Simulation summary

1. NiSe (Fm-3m): DFT (LDA) bulk modulus 144 GPa
2. Mo3CrN4 (P-3m1): MACE-MPA-0 (machine-learned potential) energy of formation -0.41 eV/atom
3. ordered Sc0.75Al0.25N (R-3m): MACE-MPA-0 (machine-learned potential) shear modulus (Hill average) 148.6 GPa, Young's modulus (Hill average) 361.8 GPa, elastic constant C11 426.4 GPa, elastic constant C12 123.5 GPa, elastic constant C13 87.32 GPa, elastic constant C33 471.6 GPa
4. Ag3Cu3Sn2 (Pmm2): DFT (PBE) lattice constant a 4.560 Å, lattice constant b 5.937 Å, lattice constant c 5.067 Å, density 9.099 g/cm³, mean distance to the nearest neighbour 2.798 Å, shortest distance from Cu to its first shell of neighbours 2.716 Å